the WTe<sub>2</sub>/phosphorene vdW heterojunction was studied in r2SCAN+rVV10 with HSE06 band edges (remark: this method failed a lab check: barrier for holes), where its ΔE<sub>v</sub> (phosphorene relative to WTe<sub>2</sub>) equals -0.573 eV. the BiI<sub>3</sub>/InSe vdW heterojunction was studied in r2SCAN+rVV10 with HSE06 band edges (remark: this method failed a lab check: barrier for holes), where its ΔE<sub>v</sub> (InSe relative to BiI<sub>3</sub>) equals 0.319 eV. the PtSTe/ZrSeS vdW heterojunction was studied in r2SCAN+rVV10 with HSE06 band edges (remark: unreliable, as it has next to no gap; this method failed a lab check: barrier for holes), where its ΔE<sub>v</sub> (ZrSeS relative to PtSTe) equals -1.07 eV. Within r2SCAN+rVV10 with HSE06 band edges, antimonene on HfSe2 (remark: this method failed a lab check: barrier for holes) is found to have a ΔE<sub>v</sub> (HfSe<sub>2</sub> relative to antimonene) of -0.882 eV. SnSe on WS2 was studied in r2SCAN+rVV10 with HSE06 band edges (remark: this method failed a lab check: barrier for holes), where its ΔE<sub>v</sub> (WS<sub>2</sub> relative to SnSe) equals -1.08 eV. Within r2SCAN+rVV10 with HSE06 band edges, the WSe<sub>2</sub>/BiClTe vdW heterojunction (remark: this method failed a lab check: barrier for holes) is found to have a ΔE<sub>v</sub> (BiClTe relative to WSe<sub>2</sub>) of -0.707 eV. Within r2SCAN+rVV10 with HSE06 band edges, the W<sub>0.75</sub>Mo<sub>0.25</sub>Se<sub>2</sub>/WSeS vdW heterojunction (remark: this method failed a lab check: barrier for holes) is found to have a ΔE<sub>v</sub> (WSeS relative to W0.75Mo0.25Se2) of -0.601 eV. Within r2SCAN+rVV10 with HSE06 band edges, the ZrNI/SnSe<sub>2</sub> vdW heterojunction (remark: this method failed a lab check: barrier for holes) is found to have a ΔE<sub>v</sub> (SnSe<sub>2</sub> relative to ZrNI) of -1.12 eV. SnS2 on WSeS was studied in r2SCAN+rVV10 with HSE06 band edges (remark: this method failed a lab check: barrier for holes), where its ΔE<sub>v</sub> (WSeS relative to SnS<sub>2</sub>) equals 1.46 eV. Within r2SCAN+rVV10 with HSE06 band edges, the CaI<sub>2</sub>/MoSeTe vdW heterojunction (remark: this method failed a lab check: barrier for holes) is found to have a ΔE<sub>v</sub> (MoSeTe relative to CaI<sub>2</sub>) of 2.12 eV. the GaS/PtTeSe vdW heterojunction was studied in r2SCAN+rVV10 with HSE06 band edges (remark: this method failed a lab check: barrier for holes), where its ΔE<sub>v</sub> (PtTeSe relative to GaS) equals 1.21 eV. the SnSe<sub>2</sub>/Bi<sub>2</sub>Te<sub>2</sub>Se vdW heterojunction was studied in r2SCAN+rVV10 with HSE06 band edges (remark: this method failed a lab check: barrier for holes), where its ΔE<sub>v</sub> (Bi<sub>2</sub>Te<sub>2</sub>Se relative to SnSe<sub>2</sub>) equals 0.775 eV.